Calculated properties

[GGA-PBEsol] (001)-oriented TiN surface, slab thickness = 16.8 Å: mean distance to the nearest neighbour = 2.073 Å, distance between the film's outermost nuclei = 14.86 Å, shortest distance between two atoms = 1.983 Å
[GGA-PBEsol] Ti2AlSi3 (Amm2), (010) surface, 7.2 Å film: mean distance to the nearest neighbour = 2.535 Å, distance between the film's outermost nuclei = 5.792 Å, shortest distance between two atoms = 2.472 Å
[rev-vdW-DF2] SnGeSb4Te8 (P2/m), sheet, 1 layer: mean distance to the nearest neighbour = 3.018 Å, height between the outermost atoms = 11.06 Å, lattice constant a = 4.306 Å, lattice constant b = 7.477 Å
[PBE+D3(BJ)] ReSSe (P-1), sheet, 1 layer: mean distance to the nearest neighbour = 2.416 Å, height between the outermost atoms = 3.794 Å, lattice constant a = 6.439 Å, lattice constant b = 6.548 Å